First-principles data

formula; space group; theory; result
orthorhombic LaFeAl₄; No. 51; DFT-r2SCAN; "width of the hyperbolic range of photon energy 0.00 eV; chroma C* 2; lightness L* 78.2; redness a* 0.00; yellowness b* -2; least plasma energy over polarisations 1.43 eV"
HoRu3C; Pm-3m; DFT-r2SCAN; "width of the hyperbolic range of photon energy 0.00 eV; chroma C* 6; lightness L* 74; redness a* -1; yellowness b* -6; least plasma energy over polarisations 4.71 eV"
Mg2RhGe; P63/mmc; DFT-r2SCAN; "width of the hyperbolic range of photon energy 0.27 eV; chroma C* 8; lightness L* 80; redness a* -3; yellowness b* 7; least plasma energy over polarisations 1.53 eV"
AuBe5-type ZrCu₅; -; DFT-r2SCAN; "width of the hyperbolic range of photon energy 0.00 eV; chroma C* 4; lightness L* 81; redness a* 3; yellowness b* 3; least plasma energy over polarisations 4.07 eV"
BaCuBi; P63/mmc; DFT-r2SCAN; "width of the hyperbolic range of photon energy 0.00 eV; chroma C* 15; lightness L* 75.3; redness a* -1; yellowness b* 15; share of sunlight that a flat surface absorbs 57 %"
sudovikovite (PtSe₂); -; DFT-r2SCAN; "width of the hyperbolic range of photon energy 0.00 eV; chroma C* 5; lightness L* 79; redness a* 0.00; yellowness b* -5; least plasma energy over polarisations 1.91 eV"
rhombohedral Sm₆BiO₁₂; No. 148; r2SCAN+rVV10; "width of the hyperbolic range of photon energy 0.00 eV; chroma C* 5; lightness L* 39; redness a* -2; yellowness b* -4; least plasma energy over polarisations 0.48 eV"
tetragonal Ta₂NbAu₂; No. 139; DFT-r2SCAN; "width of the hyperbolic range of photon energy 0.00 eV; chroma C* 3.3; lightness L* 77; redness a* 0.00; yellowness b* -3; least plasma energy over polarisations 3.34 eV"